With HISS, we obtain for the (111) surface plane of Br6Rb2Zr [Fm-3m] (d_slab = 12.3 Å) a calculated band-gap energy of 4.6 eV.

Calculations on the (100) surface plane of Cr2HfN5Zr2 [C2/m] (d_slab = 10.4 Å) with HSE06 hybrid DFT yield a net spin moment of 0.6 μ_B/atom.